At the HSE06 hybrid DFT level, carbon in an interstitial position in gallium arsenide (charge +1, spin 1/2, about C2v symmetry, nucleus: As with 4 Ga at 2.36 to 2.48 Å, 3.53 Å from the atom with the most spin, mean of 2 alike) (remark: the isotropic part lacks core polarization; in a test radical the isotropic part was over 25% off the all-electron value) shows an isotropic hyperfine coupling to arsenic-75 of 37.5 MHz and a ⁷⁵As dipolar hyperfine coupling A_dip (A∥ = A_iso + 2A_dip) of 10.0 MHz.